r²SCAN+D3(BJ) gives Sn replacing As (Sn(As)) (site 2 of 2) in In5P2As3 (F222) (site fraction 1/9) (remark: doubtful: it includes the strain energy of another functional's geometry) a substitution energy E_sub of 1.75 eV.
r²SCAN+rVV10 predicts that Ga substituting for Sn in HfSnPt2Se8 (P-1) (1 in 4) has a lattice parameter a of 3.742 angstrom, a unit-cell parameter b of 6.542 angstrom, a c-axis lattice parameter of 11.91 angstrom, a ⟨d_NN⟩ (dopant site, 6-fold coordination) of 2.623 angstrom and a relative variation of the volume per atom of -1.494 %.